Within B3LYP-D4/C-PCM, the first transition state in the aqueous oxidation of the Si-As bond of SiF3-AsH2 (a cluster model of arsenic-doped silicon) by H2O2 (3 further explicit waters, etchant at 1 mol/L, multistep oxidation; at this point: Si-O forms and H transfer) is found to have a distance between the central Si and the leaving As of 2.371 Å, a magnitude of the imaginary frequency ν‡ of 211 1/cm, a Si-O distance (forming bond) of 1.992 Å and a ∠(incoming group···central atom–leaving group) of 87 °.